formula & symmetry & functional & incompressibility [GPa] \\
\hline
CsCl-type PdAl & - & DFT-PBEsol & 172 \\
Mo3B2 & P4/mbm, no. 127 & DFT (r2SCAN) & 315 \\
ErTiGe & P4/nmm, no. 129 & DFT (r2SCAN) & 96 \\
Y9In3N2 & P-3m1, no. 164 & DFT (r2SCAN) & 72 \\
Li7VAs4 & C2/c, no. 15 & DFT (r2SCAN) & 39 \\
Zr2(CN2)N2 & P-3m1 & r²SCAN+rVV10 & 174 \\
double perovskite Ba2ScNbO6 & - & r²SCAN+rVV10 & 165 \\
Zr5Zn4 & P63/mcm, no. 193 & DFT (r2SCAN) & 102 \\